First-principles data

crystal  space group  case  theory  average outward displacement of the defect's nearest neighbors [angstrom]  maximum displacement of a host atom from its unrelaxed position [angstrom]
NbMo5PtAg  Pmm2  neutral Mo vacancy (site 3 of 3), 32-atom cell  DFT-r2SCAN  -0.027  0.142
AlGa2N4Sc  Cmmm  neutral vacancy on the Al sublattice, simulation box of 32 atoms  DFT-r2SCAN  0.156  0.200
C2N3Ta4W  P3m1  neutral vacancy on the N sublattice (site 1 of 3), simulation box of 40 atoms  DFT-r2SCAN  0.022  0.025
Al2In2N3P  P3m1  neutral vacancy on the Al sublattice (site 1 of 2), simulation box of 32 atoms  DFT-r2SCAN  0.251  0.473